When NiPuCl6 (C2/m) is calculated with r²SCAN+U+rVV10, the electron effective mass m* is 27.00 m_e.
We ran r²SCAN+U+rVV10 on Fe(NH$_{3}$)$_{3}$F$_{3}$ (P2$_{1}$/c) and found that its electron occupation of the 3d subshell per iron atom is 5.6, its centre of gravity of the occupied Fe 3d states with respect to the top of the valence band is -5.70 eV, its electron occupation of the 2p subshell per nitrogen atom is 4.4, its centre of gravity of the occupied N 2p states with respect to the top of the valence band is -4.75 eV, its electron occupation of the 1s subshell per hydrogen atom is 0.4 and its centre of gravity of the occupied H 1s states with respect to the top of the valence band is -6.17 eV.